Simulation summary

1. r-BN, wavelength: 1550: at 1550 nm, r2SCAN carried to HSE06's gap by Miller's rule highest phase-matchable effective SHG coefficient at 1550 nm 10.61 pm/V, squared phase-matched non-linear coefficient over refractive index cubed at 1550 nm 14.039 pm²/V², Kurtz–Perry effective NLO coefficient dKP at a fundamental wavelength of 1550 nm 7.82 pm/V, second-order nonlinear coefficient d at 1550 nm for identically polarised fields, maximised over direction 11.29 pm/V
2. Li2AlBS4 [No. 82], wavelength: 1550: at 1550 nm, r2SCAN carried to HSE06's gap by Miller's rule highest phase-matchable effective SHG coefficient at 1550 nm 3.79 pm/V, squared phase-matched non-linear coefficient over refractive index cubed at 1550 nm 1.605 pm²/V², Kurtz–Perry effective NLO coefficient dKP at a fundamental wavelength of 1550 nm 3.56 pm/V, second-order nonlinear coefficient d at 1550 nm for identically polarised fields, maximised over direction 4.86 pm/V
3. BaS3 [No. 113], wavelength: 1550: at 1550 nm, r2SCAN carried to HSE06's gap by Miller's rule highest phase-matchable effective SHG coefficient at 1550 nm 1.87 pm/V, squared phase-matched non-linear coefficient over refractive index cubed at 1550 nm 0.31 pm²/V², Kurtz–Perry effective NLO coefficient dKP at a fundamental wavelength of 1550 nm 1.71 pm/V, second-order nonlinear coefficient d at 1550 nm for identically polarised fields, maximised over direction 2.33 pm/V
4. Tl8B2Se6BrCl [No. 160], wavelength: 1550: at 1550 nm, r2SCAN carried to HSE06's gap by Miller's rule highest phase-matchable effective SHG coefficient at 1550 nm 0.00 pm/V, squared phase-matched non-linear coefficient over refractive index cubed at 1550 nm 0.00 pm²/V², Kurtz–Perry effective NLO coefficient dKP at a fundamental wavelength of 1550 nm 21.07 pm/V, largest second-harmonic d coefficient for all-parallel polarisations at a fundamental wavelength of 1550 nm 26.78 pm/V